Nb₃MoRu₂ [P4/mmm, No. 123]; DFT-r2SCAN; intrinsic resistivity at 300 K: 71.1 uOhm cm
BaSrZn [P4/mmm]; DFT-r2SCAN; intrinsic resistivity at 300 K: 39.9 uOhm cm